Simulation summary

At the AM05 level, GaIn2Au in R3m shows a ΔH_f of -0.07 eV per atom. According to PBEsol, Cd4Te3S in P-43m has an orientation-averaged phonon thermal conductivity at 300 K of 3.676 W/(m K) and an isotropic average of the lattice thermal conductivity tensor at 300 K in the absence of isotopic disorder of 3.717 W/(m K). According to PBEsol, Sn2MoHfS8 in C2/m has a lowest Γ-point phonon frequency excluding acoustic modes (imaginary reported as negative) of -65.03 cm-1. According to PBEsol, AuCs3I2 in I4/mmm has an electron effective mass of 0.54 m_e. At the PET-MAD-S 1.6 (machine-learned potential) level, Mo5GeSi4 in P4/mmm (remark: without LO-TO splitting) shows a highest phonon wavenumber at q = 0 (without LO–TO splitting) of 305 cm-1. At the rVV10 level, Te2O3F2 in P-1 (under biaxial strain of +2% in the (001) plane) shows a calculated bandgap of 3.12 eV. According to SevenNet-l3i5 (machine-learned potential), ZnRuGa in Pmmm (on the lattice of MgRuGa) has a lowest Γ-point phonon frequency excluding acoustic modes (imaginary reported as negative) of 54.35 cm-1. At the PBEsol level, Ga2In2As3Sb in P3m1 (under biaxial strain of -0.5% in the (0001) plane) shows an E(ε) − E(0) of 0.494 meV/atom and an average in-plane stress (tensile positive) of -0.596 GPa. According to AM05, CsCl-type cobalt monosilicide in Pm-3m has a magnetization M of 0.20 μ_B/atom. At the r2SCAN level, thallium(I) orthoborate in P6_3/m shows a lowest Γ-point phonon frequency excluding acoustic modes (imaginary reported as negative) of 20.95 cm-1, an ε_∞ (isotropic average) of 5.449 and a directionally averaged long-wavelength refractive index of 2.334. According to PET-OMat-S (machine-learned potential), MoCr3Nb2 in R-3m (under biaxial strain of +1% in the (0001) plane) has an E(ε) − E(0) of 2.567 meV/atom and an average in-plane stress (tensile positive) of 2.739 GPa. According to PBEsol, Zn3Pb2Se3Te2 in R3m (at the lattice parameters of Cd2Zn3Se3Te2) (remark: without LO-TO splitting) has a highest phonon wavenumber at q = 0 (without LO–TO splitting) of 249 cm-1. At the PBEsol level, MnWB4 in Immm shows a lattice parameter a of 2.989 Å, a lattice parameter b of 5.263 Å, a cell parameter along the c axis of 6.297 Å, a crystal density of 9.456 g cm⁻³ and an avg. NN distance r_NN of 1.933 Å. According to rVV10, MgFePt2 in P4/mmm has a calculated bandgap of 0.00 eV. According to r2SCAN, pyroxene-type GaBiO3 (+1.5% (010) biaxial strain, out-of-plane dimension fixed) has an E(ε) − E(0) of 3.608 meV/atom and an average in-plane stress (tensile positive) of 2.681 GPa. According to optB86b-vdW, Ta4ZrHf3N4 in I4mm (remark: doubtful: it includes the strain energy of another functional's geometry) has a ΔH_f of -1.27 eV per atom.